a-InGaZnO$_4$, O atom (bonded to 1 In, 1 Ga and 1 Zn; 3.03 Å from the defect) at interstitial H (charge -1; as H on metal; nearest metals Zn at 1.7 Å, Ga at 1.7 Å, Ga at 3.1 Å, In at 3.4 Å and In at 3.4 Å) by r²SCAN (remark: not checked against measurements; a learned potential made the glass; usually not the lowest form at this charge; includes a lasting rearrangement of the glass; without the cell's charged background, about 0.2 eV higher per unit of positive charge; with the core hole its sign may differ) -> O 1s XPS binding energy shift (initial-state approximation) referenced to the mean of all O sites in the defect-free film 0.33 eV, O 1s binding energy shift without final-state effects, relative to the same atom in the absence of the defect -0.06 eV